First-principles data

2×1-reconstructed (100) face of silicon with each row consisting of identically oriented NH₂–Si–Si–H dimers, band of the Si-N stretch of NH2 bonded to Si (3 modes per cell) at the reacting site before the step N-H* + SiMe3(NMe2) → N-SiMe3* + HNMe2, supercell cross-section 1.2 nm² by DFT-PBEsol → mean bond length ⟨r⟩ of the stretching bonds 1.751 Å
CCO on CHC-precovered Rh(111) (3.0 CHC/nm²), cell cross-section 1.01 nm^2 by rev-vdW-DF2 → sum of net atomic Bader charges over the adsorbate -0.43 e, adsorption-induced work function change 0.30 eV, highest adsorbate normal-mode frequency (harmonic approximation) 1867 cm^-1
the intermediate in the aqueous oxidation of the Si-Ge bond of Si(OH)2-Ge on an edge of a ten-atom cage cut from silicon and capped with H, as on a (100) face, with Si elsewhere (a cluster model of SiGe) by peracetic acid, 3 further explicit waters, etchant at 1 mol/L, multistep oxidation; at this point: adduct by ωB97M-V/SMD//B3LYP-D4 → WBI(Si–Ge_leaving) 0.80, charge of the central Si in Knizia's intrinsic atomic orbital scheme 1.18 e, q_IAO(leaving Ge) -0.14 e
tetragonal MgZnSe₂ (P-4m2, tetragonal), iridium-for-magnesium substitution (IrMg), alloy with ordered site occupancies by DFT-HSE06 → zero-phonon line for electron capture in charge state +1 1.92 eV, structural relaxation energy after a defect of charge +1 captures an electron 0.42 eV, average vibrational quantum for electron capture by a centre of charge +1 24 meV, lower limit on the Huang–Rhys factor for electron capture by a center of charge +1 17.3, classical barrier for nonradiative electron capture in the +1 charge state 1.33 eV, photoluminescence peak energy for radiative recombination of a conduction-band electron with the defect in charge state +1 1.50 eV
Si₄₀O₄₀N₁₈C₁₀H₁₄ model of amorphous SiOCN with 11 at.% hydrogen, reaction Si-C + HBr → Si-Br + H-C of one molecule with one Si-C bond, activated complex formed at one 1.84 Å bond taken as typical, where the attacked silicon bonds to 1 O and 3 C and the departing carbon to 2 H and 2 Si, making angles of 105°, 109° and 114° with the bond by r2SCAN+rVV10 (remark: the glass is a bond-switching model; the highest of 2 saddles; a higher saddle may lie on the way) → net Bader charge of the silicon atom under attack 2.63 e, net Bader charge on the departing C -0.77 e, Bader charge on the Br atom of the molecule -0.66 e, net Bader charge on the transferring H 0.03 e
MoCl4 adsorbed on Mo(110) precovered with 10.7 NH per nm², 1.12 nm² cell by RPBE//rev-vdW-DF2 (remark: the same calculation in rev-vdW-DF2 missed its lab check on clean surfaces; an adsorbed state may be short-lived) → E_ad (negative = bound) -0.79 eV
amorphous indium gallium oxide with an atomic In:Ga ratio of 1:5, O atom (bonded to 3 Ga; 2.39 Å from the defect) at interstitial H (charge +1; as a hydroxyl; nearest metals Ga at 2.4 Å, Ga at 2.5 Å, Ga at 2.6 Å, Ga at 2.8 Å and Ga at 3.1 Å) by DFT-r2SCAN (remark: such values missed their lab check; a learned potential made the glass; includes a lasting rearrangement of the glass) → ¹⁷O QCC (C_Q) 6.02 MHz, asymmetry η_Q of the quadrupole coupling tensor 0.25
amorphous indium zinc oxide with an atomic In:Zn ratio of 1:5, Zn atom (neighbours O at 1.84, 1.86 and 1.93 Å; nearest metal Zn at 2.73 Å; 2.46 Å from the defect) at an O vacancy (charge +2; the missing O was bonded to 1 In and 3 Zn; nearest metals Zn at 2.0 Å, Zn at 2.2 Å, Zn at 2.5 Å, In at 2.6 Å and In at 3.3 Å) by HSE06 ΔSCF on r2SCAN geometries (remark: not checked against measurements; a learned potential made the glass; without the cell's charged background, about 0.2 eV higher per unit of positive charge) → Zn 2p XPS binding energy shift vs. the mean over Zn atoms in the defect-free film 1.03 eV
BN (F-43m), Ce on B's site, with the pure elements as reservoirs by rev-vdW-DF2 with HSE06 band edges (remark: not converged with the cell's size; not checked against measurements) → defect formation energy at mid-gap 12.32 eV, q minimizing the formation energy E_f(q) at E_F = E_g/2 above the VBM 1 e
rutile GeO₂ (P4₂/mnm, tetragonal), pair made of an arsenic-for-germanium substitution and an arsenic-for-germanium substitution (AsGe–AsGe), ground-state structure at each charge state q by DFT-HSE06 (remark: not checked against measurements) → V_rel (q = 0) 9.0 Å3, biaxial strain coefficient of the formation energy, (001) plane, tensile strain positive, charge state q = 0 -121 meV/%, formation energy change per unit tensile strain under [100] uniaxial stress, defect charge 0 -33 meV/%
Ga_Ni in a-Ni₅₀Zr₅₀, averaged over sites by PBEsol on r2SCAN geometries (remark: the same calculation in r2SCAN missed its lab check; a learned potential made the glass; only 2 sites gave a value; sites were chosen for an easy hop of the host's atom) → activation energy of the vacancy hop relative to that of Ni itself (difference in barriers minus vacancy binding) -0.07 eV
CH₃CO/Ir(100) by rev-vdW-DF2 → sum of net atomic Bader charges over the adsorbate -0.52 e, Δφ on adsorption at 1.19 nm² per adsorbate -0.38 eV, highest adsorbate normal-mode frequency (harmonic approximation) 3043 cm^-1
rhombohedral LaAlO3 (R-3c), Ca on La's site next to N on O's site, in its lowest form at each charge by DFT-HSE06 (remark: rough, as the host's stress is far from linear; the supercell may bias an open shell's anisotropy; depends on the cell's size; not checked against measurements) → linear strain dependence of the formation energy under in-plane biaxial tension on (001), defect charge +3, Fermi level pinned at the valence band edge -44 meV/%, strain derivative of the defect formation energy for uniaxial stress along [100] (tensile strain positive), charge state +3, E_F at the VBM, minimum over defect orientations -49 meV/%, strain coefficient of the formation energy (tension positive) for uniaxial loading along [100] with free lateral relaxation, most positive over orientations, charge +3, Fermi level at E_V 25 meV/%
oxygen interstitial near the heterointerface of an amorphous HfO₂ film on amorphous InGaZn₄O₇, interface 1, depth 2.4 Å into a-HfO₂, CN(Hf) = 3 and CN(O) = 1 for charge +2, CN(Hf) = 4 for charge -2 by DFT-HSE06 (remark: one site in one model; includes a wider rearrangement of the stack; the defect moves or rebonds away from this site; not converged with the cell's size; this method missed its lab check) → U_eff = E(q+1) + E(q−1) − 2E(q) at q = -1 -1.64 eV
the reaction Ru(chd)(CO)3* → Ru(chd)(CO)2* + CO* on Ru(10-15) precovered with 5.9 O per nm², 1.69 nm² cell, chd: 1,3-cyclohexadiene by harmonic transition-state theory on RPBE//rev-vdW-DF2 (remark: a ligand is bound by another atom than usual; the layer rearranges into a higher form than its reference, and a lower one may exist; an adsorbed state may be short-lived; the search may have missed a lower arrangement of the layer; may be too fast, as any rise to the separated fragments isn't counted; the reactant is unbound in this method, so this means little) → log10 of the rate constant of the forward reaction in s⁻¹ at 200 °C 12.9, log10 of the rate constant of the forward reaction in s⁻¹ at 300 °C 12.9, log10 of the rate constant of the forward reaction in s⁻¹ at 400 °C 12.9
Ge(100)-(2×1), with one I on each dimer atom, etch step (*Ge)2(*GeI)GeI + H(g) → Ge-H-Ge, with the radical bridging the two atoms whose bond has parted (H• breaking the Ge-Ge back bond), 1.28 nm² cell by HSE06-D3(BJ)//r2SCAN+rVV10 (remark: not checked against measurements; a structure isn't fully relaxed; its electronic state is in doubt) → energy of reaction, separated reactants to product -0.91 eV